When Ti3FeRu4 (P4/mmm) is calculated with DFT (r2SCAN), the interband ε2 (0.5 eV) is 26, the interband ε2 (0.75 eV) is 19, the interband ε2 (1 eV) is 14, the interband ε2 (1.25 eV) is 18, the interband ε2 (1.5 eV) is 25 and the interband ε2 (2 eV) is 38.